First-principles data

Calculations on Au6 Fe2 Ni1 in C2/m with PBEsol yield a ρ of 16.37 g/cm³, a ⟨dNN⟩ of 2.688 angstrom, an a of 8.788 angstrom, a b-axis length of 3.893 angstrom, a c-axis length of 8.423 angstrom and a cell angle beta (conventional cell) of 107.8 °.
With PBEsol, we obtain for Al1 As1 Ga2 P2 in I4/mmm a ρ of 4.923 g/cm³, a ⟨dNN⟩ of 2.530 angstrom, an a of 3.643 angstrom, a c-axis length of 15.42 angstrom and an average nearest-neighbor distance at the 6-coordinate Ga site of 2.585 angstrom.
With r²SCAN, we obtain for F6 Ni1 V1 in R-3 (remark: not the ground state) a ρ of 3.948 g/cm³, a ⟨dNN⟩ of 1.870 angstrom, an a of 4.937 angstrom, a c-axis length of 13.37 angstrom and an average nearest-neighbor distance at the 6-coordinate Ni site of 1.977 angstrom.
Calculations on Ac2 Cl2 Si1 in P-3m1 with rev-vdW-DF2 yield a ρ of 5.905 g/cm³, a ⟨dNN⟩ of 3.083 angstrom, an a of 4.680 angstrom, a c-axis length of 8.199 angstrom and an average nearest-neighbor distance at the 3-coordinate Cl site of 3.055 angstrom.
Calculations on diantimony tritelluride in I4_1md with PBEsol yield a ρ of 6.201 g/cm³, a ⟨dNN⟩ of 2.912 angstrom, an a of 7.234 angstrom, a c-axis length of 12.82 angstrom and an average nearest-neighbor distance at the 4-coordinate Sb site of 2.976 angstrom. Measurements on Sb2Te3 (R-3m) find a density of 6.5 g/cm³ (300 K).
With r²SCAN, we obtain for HfZrSi2O8 in Cm a ρ of 5.212 g/cm³, a ⟨dNN⟩ of 1.746 angstrom, an a of 12.18 angstrom, a b-axis length of 3.731 angstrom, a c-axis length of 6.913 angstrom and a cell angle beta (conventional cell) of 113.0 °.
Calculations on IrAgZnGa in F-43m with PBEsol yield a ρ of 12.50 g/cm³, a ⟨dNN⟩ of 2.658 angstrom, an a of 6.138 angstrom and an average nearest-neighbor distance at the 8-coordinate Ag site of 2.658 angstrom.
With PBEsol, we obtain for As1 Hf6 Mn1 P1 in P-6 (alternating spin-up and spin-down (0001) planes) a ρ of 12.76 g/cm³ and a ⟨dNN⟩ of 2.656 angstrom.
With PBEsol, we obtain for Ca2 Co3 P1 in R-3m a ρ of 5.611 g/cm³, a ⟨dNN⟩ of 2.529 angstrom, an a of 5.090 angstrom, a c-axis length of 11.39 angstrom and an average nearest-neighbor distance at the 12-coordinate Co site of 2.686 angstrom.
Calculations on In1 N8 Sc7 in R-3m with r²SCAN yield a ρ of 4.836 g/cm³, a ⟨dNN⟩ of 2.259 angstrom, an a of 3.208 angstrom, a c-axis length of 62.59 angstrom and an average nearest-neighbor distance at the 6-coordinate In site of 2.308 angstrom.
With r²SCAN, we obtain for As2 Ba1 Cd1 Mn1 O2 Zn2 in I4mm a ρ of 6.400 g/cm³, a ⟨dNN⟩ of 2.404 angstrom, an a of 4.072 angstrom, a c-axis length of 19.32 angstrom and an average nearest-neighbor distance at the 4-coordinate Cd site of 2.604 angstrom.
Calculations on Sn2 Ti1 in Fddd with r²SCAN yield a ρ of 7.038 g/cm³, a ⟨dNN⟩ of 2.863 angstrom, an a of 5.679 angstrom, a b-axis length of 9.820 angstrom, a c-axis length of 19.31 angstrom and an average nearest-neighbor distance at the 10-coordinate Ti site of 2.895 angstrom.
Calculations on Ba3 Hf1 Nb2 O9 in P-3m1 with r²SCAN yield a ρ of 7.281 g/cm³, a ⟨dNN⟩ of 2.224 angstrom, an a of 5.829 angstrom, a c-axis length of 7.134 angstrom and an average nearest-neighbor distance at the 6-coordinate Hf site of 2.083 angstrom.
With r²SCAN, we obtain for PtPdSi4 in R-3m a ρ of 7.162 g/cm³, a ⟨dNN⟩ of 2.494 angstrom, an a of 4.085 angstrom, a c-axis length of 19.92 angstrom and an average nearest-neighbor distance at the 8-coordinate Pt site of 2.501 angstrom.
Calculations on Al2 Ga1 N4 Y1 in C2/m with HSE06 yield a ρ of 5.501 g/cm³, a ⟨dNN⟩ of 2.047 angstrom, an a of 10.15 angstrom, a b-axis length of 3.051 angstrom, a c-axis length of 5.314 angstrom and a cell angle beta (conventional cell) of 99.80 °.
Calculations on Pt3 S8 V1 in C2/m with rVV10 yield a ρ of 6.498 g/cm³, a ⟨dNN⟩ of 2.423 angstrom, an a of 12.09 angstrom, a b-axis length of 3.563 angstrom, a c-axis length of 12.05 angstrom and a cell angle beta (conventional cell) of 118.5 °.
Calculations on N1 Ru2 Zr1 in P4/nmm with PBEsol yield a ρ of 9.875 g/cm³, a ⟨dNN⟩ of 2.255 angstrom, an a of 3.153 angstrom, a c-axis length of 10.40 angstrom and a mean first-shell distance ⟨R⟩ for the Ru site of 2.545 angstrom.
Calculations on As2 Ga2 In3 Sb3 in R3m with r²SCAN yield a ρ of 5.486 g/cm³, a ⟨dNN⟩ of 2.664 angstrom, an a of 4.396 angstrom, a c-axis length of 54.19 angstrom and an average nearest-neighbor distance at the 4-coordinate Ga site of 2.635 angstrom.
With r²SCAN, we obtain for AgCd2GaO4 in Aem2 a ρ of 6.444 g/cm³, a ⟨dNN⟩ of 1.994 angstrom, an a of 6.895 angstrom, a b-axis length of 6.854 angstrom and a c-axis length of 10.17 angstrom.
With r²SCAN, we obtain for Co2 Cu2 Mo1 Nb3 in P4mm a ρ of 9.017 g/cm³, a ⟨dNN⟩ of 2.560 angstrom, an a of 4.405 angstrom, a c-axis length of 5.880 angstrom and an average nearest-neighbor distance at the 14-coordinate Nb site of 2.874 angstrom.
Calculations on Bi1 P1 Rb2 Sn2 in P3m1 with r²SCAN yield a ρ of 4.939 g/cm³, a ⟨dNN⟩ of 3.080 angstrom, an a of 4.322 angstrom, a c-axis length of 13.47 angstrom and an average nearest-neighbor distance at the 3-coordinate P site of 2.748 angstrom.
Calculations on Ir1 O8 S1 Se1 in Cm with rev-vdW-DF2 yield a ρ of 4.716 g/cm³, a ⟨dNN⟩ of 1.633 angstrom, an a of 9.527 angstrom, a b-axis length of 6.834 angstrom, a c-axis length of 4.757 angstrom and a cell angle beta (conventional cell) of 101.3 °.
With r²SCAN, we obtain for Bi1 Cu1 S2 in R-3m a ρ of 7.044 g/cm³, a ⟨dNN⟩ of 2.655 angstrom, an a of 3.890 angstrom, a c-axis length of 18.17 angstrom and an average nearest-neighbor distance at the 6-coordinate Cu site of 2.596 angstrom. Experimentally, Bi1 Cu1 S2 (emplectite, Pnma) has a density of 6.38 g/cm³ (298 K).
Calculations on carbon diselenide in Pa-3 with r2SCAN+rVV10 yield a ρ of 5.480 g/cm³, a ⟨dNN⟩ of 2.405 angstrom, an a of 5.906 angstrom and a smallest separation between any carbon atom and another atom of 2.466 angstrom.